hybrid DFT (HSE06) predicts that Bi substituting for Sn in ScFe2SnO6 (R3) (1 in 4) (remark: doubtful: the cells may be in different spin or electronic states, so their differences needn't come from the stated change) has a total magnetic moment per cell of 3 Bohr magnetons.
hybrid DFT (HSE06) predicts that a Sr(i)[0] center in Al2Ga3Sr3 (P21/m, #11) (periodic cell with 32 atoms) has an electronic DOS in a window of about ±0.4 eV centered on the Fermi energy of 0.256 states/eV per atom.
hybrid DFT (HSE06) gives a (110) slab of Ag2W5 (C2/m, #12) (8.7 Å thick) (remark: doubtful: it includes the strain energy of another functional's geometry) a surface energy of 2.90 J/m².
HSE12 predicts that a (100) slab of InSc2Y3N6 (C2/m, #12) (5.0 Å thick) (remark: doubtful: it includes the strain energy of another functional's geometry) has a surface energy of 3.05 J/m².
N12 predicts that a V(Ir)[0] center (site 1 of 4) in Ir9ZrSc2 (P4/mmm, #123) (periodic cell with 24 atoms) has an electronic DOS in a window of about ±0.4 eV centered on the Fermi energy of 0.931 states/eV per atom.
DFT (PBEsol) gives a (100) film of Zn2Mg2Ca3 (approximately 11 Å thick, indexed in the ordered unit cell, with In on the outermost Mg sites) an electronic DOS in a window of about ±0.2 eV centered on the Fermi energy of 0.867 states/eV per atom.
HISS gives the (311) surface of L12 CrPt3 (Pm-3m) (7.0 Å film) (remark: doubtful: it includes the strain energy of another functional's geometry) a surface energy of 1.95 J/m².
PET-MAD-S 1.6 (machine-learned potential) gives ordered Ta1.5Nb1.5B4 (P-1, #2) a Voigt–Reuss–Hill shear modulus of 193.7 GPa, a polycrystalline Young's modulus (Hill) of 453.4 GPa, a maximum zone-centre vibrational frequency of the computational cell of 752.1 cm⁻¹, an energy of mixing ΔE_mix (reference states: Ta3B4 and Nb3B4, both in space group Immm) of 1.436 meV/atom, a ν_VRH of 0.170 and a longitudinal wave velocity of the polycrystalline aggregate of 6.861 km s⁻¹.
DFT (PBEsol) predicts that a (100) slab of Sc2Y2Ge2N (I4/mmm, #139) (6.4 Å thick) has a calculated energy gap of 0.00 eV.
DFT (r2SCAN) predicts that a V(Ba)[0] center in GaPd2Ba (Pmmn, #59) (periodic cell with 32 atoms) has an electronic DOS in a window of about ±0.4 eV centered on the Fermi energy of 0.380 states/eV per atom.
SevenNet-0 (machine-learned potential) gives a sheet of AlCrSe3 (P21/m, #11) (layer count 1) (remark: doubtful: it includes the strain energy of another functional's geometry) a formation energy from the elements of -0.68 eV per atom.
DFT-LDA predicts that Fe2P-type Pt2Ge has a mean atomic volume of 15.0 Å³ per atom.
rVV10 gives ordered ReS0.5SeTe0.5 (P-1, #2) a K0 of 51 GPa.
HLE16 predicts that CsCa2O6I (R3) has an ε∞ (isotropic average) of 2.876, a direction-averaged n(0) of 1.696 and an optical anisotropy Δn (ne − no) of -0.036.
vdW-DF-cx gives Co3Ir4Ru (P4/mmm, #123) a net spin moment of 0.43 μB/atom.
DFT (r2SCAN) gives the (10-10) surface of Sc2Pd3Al (P-3m1) (3.9 Å film) an electronic DOS in a window of about ±0.2 eV centered on the Fermi energy of 0.698 states/eV per atom.